DFT-HSE06 predicts that Na2FeO3 (#2) has a maximum magnitude of the atomic-sphere moment μ(Fe) of 3.28 μ_B. DFT-r2SCAN predicts that ScZrAl (#107) has a modulus of elasticity in shear of 43.8 GPa, a Young modulus of 112 GPa, a lateral contraction ratio ν of 0.29, a calculated density of 4.31 g/cm3, a bulk modulus −V(∂P/∂V) of 87.2 GPa and a universal elastic anisotropy index of 5.3. DFT-r2SCAN predicts that Sc3AgAu2 (P4/mmm) has an ε′(633 nm) of -3.0 and an imaginary part of the dielectric function at 633 nm of 5.6. DFT-r2SCAN predicts that ordered ZnSe0.8S0.2 (#156) has a CBM effective mass of 0.16 m_0. DFT-r2SCAN gives Pr2Ir2O7 pyrochlore a praseodymium 5d density of states at the Fermi energy per eV per praseodymium atom of 0.048, an iridium 5d density of states at the Fermi energy per eV per iridium atom of 1.20 and an oxygen 2p density of states at the Fermi energy per eV per oxygen atom of 0.19. DFT-r2SCAN predicts that Y(SeO3)F (P21/m) has a mean Bader charge on yttrium atoms of 2.36 e, a mean Bader charge on selenium atoms of 2.11 e, a mean Bader charge on oxygen atoms of -1.22 e and a mean Bader charge on fluorine atoms of -0.82 e. DFT-r2SCAN predicts that KRuV2O8 (C2/m) has a nearest-neighbour bond length d(V–O) of 1.61 Å, a nearest-neighbour bond length d(Ru–O) of 1.91 Å and a nearest-neighbour bond length d(K–O) of 2.80 Å. r2SCAN+rVV10 shifted to the HSE06 gap predicts that ZrHSCl (R3m) has a long-wavelength index of refraction of 2.54, an ion-clamped dielectric constant of 6.46, a refractive index at a wavelength of 589 nm of 2.72, a Δn(λ → ∞) of 0.291, a refractive-index anisotropy at 589 nm of 0.392 and an Abbe number (ν_d) of 9.8.